Computed values

Calculations on Ta2O5–GeO2 glass (66.7 mol% Ta2O5, 33.3 mol% GeO2) with r2SCAN+rVV10 (remark: a learned potential made the glass; this method failed its lab check; its conductivities tend to be low) yield an Allen–Feldman thermal conductivity κAF at T = 600 K of 0.774 W/(m K).
With r2SCAN+rVV10, we obtain for Hf0.34Al0.31Si0.29La0.06O1.48N0.22 glass (remark: a learned potential made the glass; this method failed its lab check; its conductivities tend to be low) an Allen–Feldman thermal conductivity κAF at T = 600 K of 0.914 W/(m K).
With r2SCAN+rVV10, we obtain for ZnO-In2O3-SnO2 glass (molar ratio 51.5:19.8:28.7) (remark: a learned potential made the glass; this method failed its lab check; its conductivities tend to be low) an Allen–Feldman thermal conductivity κAF at T = 600 K of 0.875 W/(m K).
Calculations on TiO2–Nb2O5 glass (82.4 mol% TiO2, 17.6 mol% Nb2O5) with r2SCAN+rVV10 (remark: a learned potential made the glass; this method failed its lab check; its conductivities tend to be low) yield an Allen–Feldman thermal conductivity κAF at T = 100 K of 0.460 W/(m K), an Allen–Feldman thermal conductivity κAF at T = 150 K of 0.659 W/(m K), an Allen–Feldman thermal conductivity κAF at T = 200 K of 0.804 W/(m K), an Allen–Feldman thermal conductivity κAF at T = 250 K of 0.908 W/(m K), an Allen–Feldman thermal conductivity κAF at T = 400 K of 1.08 W/(m K) and an Allen–Feldman thermal conductivity κAF at T = 500 K of 1.14 W/(m K).